DFT results

Q: What does RPBE give for Cl diffusion along the coincidence interface of W(001) with TiN(001) (matched at 8:9 surface cells, rotated by 45°, TiN strained by -0.2% and -0.2%) (remark: the same calculation in r2SCAN missed its lab check; an idealized interface)?
A: The energy of substitutional Cl above the most favourable Cl configuration there is 0.08 eV, the excess energy of the Cl_W–V_W defect complex over the most favorable Cl state there is 0.00 eV and the Cl interstitial(cy) energy relative to the Cl ground-state configuration there is 0.08 eV.

Q: What does DFT (PBEsol) give for Cl diffusing along a symmetric Σ5 (310)[001] tilt boundary in BCC tungsten (remark: the same calculation in r2SCAN missed its lab check)?
A: The energy of substitutional Cl above the most favourable Cl configuration there is 0.00 eV and the Cl interstitial(cy) energy relative to the Cl ground-state configuration there is 0.13 eV.

Q: What does DFT (PBEsol) give for Cl diffusion along the Σ11 symmetric tilt grain boundary of fcc Rh with boundary plane (113) and tilt axis [1-10] (remark: the same calculation in r2SCAN missed its lab check)?
A: The energy of substitutional Cl above the most favourable Cl configuration there is 0.00 eV, the excess energy of the Cl_Rh–V_Rh defect complex over the most favorable Cl state there is 0.76 eV and the Cl interstitial(cy) energy relative to the Cl ground-state configuration there is 1.59 eV.